First-principles data

Task: estimate the r²SCAN+rVV10 result for NpSbBr6 (space group C2).
Answer: magnetic moment 0.00 Bohr magnetons per atom

Task: estimate the r²SCAN+U result for NaCuCrCl6 (space group C2).
Answer: magnetic moment 0.00 Bohr magnetons per atom

Q: What does r²SCAN+rVV10 give for TlCuSbBr6 (space group C2)?
A: The magnetic moment is 0.00 Bohr magnetons per atom.

Task: estimate the r2SCAN result for Y2CoZnC (space group P4/mmm).
Answer: magnetic moment 0.00 Bohr magnetons per atom

Task: estimate the r2SCAN result for AcAg2O4 (space group C2/c).
Answer: magnetic moment 0.00 Bohr magnetons per atom

Task: estimate the r2SCAN result for CuMgRhO4 (space group Imma).
Answer: magnetic moment 0.29 Bohr magnetons per atom

Q: What does r²SCAN+rVV10 give for Pb2EuI6 (space group R-3m)?
A: The magnetic moment is 0.78 Bohr magnetons per atom.

Task: estimate the r²SCAN+U+rVV10 result for CsHg2MnI8 (space group P-1).
Answer: magnetic moment 0.34 Bohr magnetons per atom

Q: What does r2SCAN give for VRh2Pt4 (space group C2/m)?
A: The magnetic moment is 0.00 Bohr magnetons per atom.

Task: estimate the r2SCAN result for Gd2YMg3Rh2Cu (space group Amm2).
Answer: magnetic moment 1.67 Bohr magnetons per atom

Q: What does r2SCAN give for KGaNpO5 (space group C2/c)?
A: The magnetic moment is 0.00 Bohr magnetons per atom.

Task: estimate the r2SCAN result for Pu2Tc2Ge2C (space group C2/m).
Answer: magnetic moment 0.00 Bohr magnetons per atom

Q: What does r2SCAN give for LiLaPu2N4 (space group Cmcm)?
A: The magnetic moment is 0.00 Bohr magnetons per atom.

Task: estimate the r2SCAN result for CrCo3Ni12 (space group P4/mmm).
Answer: magnetic moment 1.06 Bohr magnetons per atom

Task: estimate the r2SCAN result for Ni2Pt3Ge (space group Cmmm).
Answer: magnetic moment 0.00 Bohr magnetons per atom

Q: What does r2SCAN give for Li3Sc2PuSe6 (space group C2/m)?
A: The magnetic moment is 0.00 Bohr magnetons per atom.